{"compound": "InGaZnO4 in the amorphous state", "system": "O atom (bonded to 2 In, 1 Ga and 1 Zn; 2.94 Å from the defect) at interstitial H (charge -1; as a hydroxyl; nearest metals Zn at 2.4 Å, Zn at 2.6 Å, In at 2.8 Å, In at 2.8 Å and In at 2.9 Å)", "method": "HSE06 on r²SCAN geometries", "remark": "such values missed their lab check; a learned potential made the glass; it may ionize in a larger cell; metals trap two of the electrons, and in HSE06 such forms are almost never as stable as charge +1", "oxygen-17 quadrupolar coupling C_Q [MHz]": 1.88}